{"compound": "Y3CuGeSe7", "space_group": "No. 173", "method": "r2SCAN", "n-type DOS effective mass [mₑ]": 0.83, "N_C (300 K) [cm⁻³]": 1.9e+19, "energy separation to the next conduction band [eV]": 0.45, "hole mass [mₑ]": 0.98, "density of states effective mass of holes [mₑ]": 1.7, "effective density of states for holes at T = 300 K [cm⁻³]": 5.6e+19}
{"compound": "Ti4RhIr2", "space_group": "No. 166", "method": "r2SCAN", "real part of the dielectric function at 633 nm": 5.2, "imaginary part of the relative permittivity at 633 nm": 21}
{"compound": "SrAl2As2", "space_group": "No. 166", "method": "r²SCAN with spin–orbit coupling", "spin splitting of the valence band [meV]": 0.00, "valence-band spin-splitting constant [eV Å]": 0.00, "energy separation of the spin-split conduction bands [meV]": 0.00, "conduction-band spin-splitting coefficient α [eV Å]": 0.00}
{"compound": "LaIr2Ge2", "space_group": "No. 129", "method": "r2SCAN", "occupation n_5d per La atom": 2.1, "centroid of the occupied La 5d PDOS (E_F = 0) [eV]": -2.90, "occupation n_4f per La atom": 0.2, "centroid of the occupied La 4f PDOS (E_F = 0) [eV]": -1.97, "occupation n_5d per Ir atom": 8.1, "centroid of the occupied Ir 5d PDOS (E_F = 0) [eV]": -2.95}
{"compound": "C12H14N2O3S", "space_group": "No. 2", "method": "r²SCAN+rVV10", "mean Bader charge on carbon atoms [e]": 0.15, "mean Bader charge on hydrogen atoms [e]": 0.09, "mean Bader charge on oxygen atoms [e]": -1.34, "mean Bader charge on nitrogen atoms [e]": -1.44, "mean Bader charge on sulfur atoms [e]": 3.82}
{"compound": "ZrCo4Sn6", "space_group": "No. 121", "method": "r2SCAN", "average Bader volume of Zr [Å^3]": 16.6, "average Bader volume of Co [Å^3]": 14.1, "average Bader volume of Sn [Å^3]": 21.5}
{"compound": "AgNbO3", "space_group": "No. 161", "method": "r²SCAN shifted to the HSE06 gap", "refractive index at 589 nm (E ⊥ c)": 2.50, "real part of the refractive index for E ∥ c at 589 nm": 2.37}
{"compound": "Hf2Rh2Cu2InAl", "space_group": "No. 115", "method": "r2SCAN", "CIELAB lightness": 66, "CIELAB a*": 9, "yellowness (b*)": -13, "chroma C*": 16}